Calculated properties

Within DFT (r2SCAN), the intrinsic stacking fault (ISF) on (111) in Ge (Fd-3m, no. 227) (ε_∥ = −2% (biaxial, in-plane, tension positive), repeat distance 46 Å) (remark: not checked against measurements) is found to have a calculated E_g without the fault of 0.351 eV.

The inversion boundary (IDB* model) with (10-10) boundary plane in GaAs (P6₃mc, no. 186) (periodic images 31 Å apart) was studied in HSE06 on r²SCAN geometries (remark: not checked against measurements), where its calculated E_g without the fault equals 1.351 eV.

Within DFT (r2SCAN), the intrinsic stacking fault (ISF) on (111) in ZnSe (F-43m, no. 216) (periodic images 46 Å apart) (remark: not checked against measurements) is found to have a calculated E_g without the fault of 1.875 eV.

The (111) lamella of four hexagonal-stacked layers in CdTe (F-43m, no. 216) (two interfaces together, periodic repeat of 61 Å) was studied in HSE06 on r²SCAN geometries (remark: not checked against measurements), where its calculated E_g without the fault equals 1.512 eV.